Computed values

tetragonal AuBa2Ge3In4 in P-4m2, neutral barium vacancy (V_Ba), 30-atom cell; r²SCAN; electronic DOS in a window of about ±0.4 eV centered on the Fermi energy: 0.373 states/eV per atom
orthorhombic CoSiZr in Pnma, aluminum-on-silicon substitution (Al_Si), 1 in 8; PBEsol; substitution energy E_sub: 1.4 eV
cubic neptunium monotelluride in Fm-3m, yttrium-on-neptunium substitution (Y_Np), 1 in 16; r²SCAN; electronic DOS in a window of about ±0.4 eV centered on the Fermi energy: 0.954 states/eV per atom; electron spin polarization in an energy window around EF: 54.20 %; net magnetic moment of the simulation cell (spin only): 65.97 Bohr magnetons; maximum atom-resolved spin moment: 4.188 Bohr magnetons
orthorhombic Rh5RuY6 in Cmmm, (010) surface plane, 14.3 Å film; r2SCAN+SOC (remark: doubtful: it includes the strain energy of another functional's geometry); specific surface energy: 1.4 J/m^2
trigonal Ba3Mg8Sr in P3m1, neutral strontium antisite on the barium site (Sr_Ba) (next to 3 Ba, 12 Mg and 1 Sr), 36-atom cell, from the pure elements; HSE06 (remark: doubtful: it includes the strain energy of another functional's geometry); E_form: 0.0 eV
rhombohedral InSrZn2 in R3m, (11-20) surface plane, 6.6 Å film; vdW-DF3-opt1 (remark: doubtful); electronic DOS in a window of about ±0.2 eV centered on the Fermi energy: 0.542 states/eV per atom
tetragonal H4PdRb2 in P42/mnm, antimony-on-palladium substitution (Sb_Pd), 1 in 8; HSEsol; computed max. energy gap near EF: 1.650 eV; computed HOMO-LUMO gap: 1.115 eV; net magnetic moment of the simulation cell (spin only): 1 Bohr magnetons; maximum atom-resolved spin moment: 0.216 Bohr magnetons
TiS3 in P21/m, Pt substituting for S (site 1 of 3), 1 in 24; DD-PBE0; computed max. energy gap near EF: 0.959 eV; computed HOMO-LUMO gap: 0.959 eV; vs expt.: undoped TiS3 (P21/m): band gap = 1.3 eV
orthorhombic CuMnSe4Sn in Imma; r²SCAN; electronic DOS in a window of about ±0.4 eV centered on the Fermi energy: 0.296 states/eV per atom; electron spin polarization in an energy window around EF: 41.81 %; maximum atom-resolved spin moment: 3.751 Bohr magnetons
hexagonal InSe2V in P-6m2, (11-20) surface plane, 9.8 Å film; HISS; computed energy gap: 0.0 eV
orthorhombic AsLa2Pd in Cmcm, (001) surface plane, 8.7 Å film; MACE-MPA-0 (machine-learned potential); specific surface energy: 0.9 J/m^2
Sc2Pd3Al in P-3m1, neutral Al-on-Pd antisite (next to 1 Al, 6 Pd and 7 Sc), 48-atom cell, from the pure elements; r²SCAN; E_form: 0.9 eV
hexagonal Ru5W in P-62m, (10-10) surface plane, 4.1 Å film; TM (remark: doubtful: it includes the strain energy of another functional's geometry); specific surface energy: 3.8 J/m^2
monoclinic CuNaPRb in P21/m, neutral phosphorus vacancy (V_P), 32-atom cell, from the pure elements; r2SCAN+D3(BJ)-ATM (remark: doubtful: it includes the strain energy of another functional's geometry); E_form: 3.7 eV
rhombohedral Br3CsIn in R-3, neutral indium self-interstitial (In_i), 30-atom cell; HSE06; computed max. energy gap near EF: 0.700 eV; computed HOMO-LUMO gap: 0.000 eV
trigonal CuSbSn in P3m1, (11-20) surface plane, 8.1 Å film; r²SCAN; electronic DOS in a window of about ±0.2 eV centered on the Fermi energy: 0.600 states/eV per atom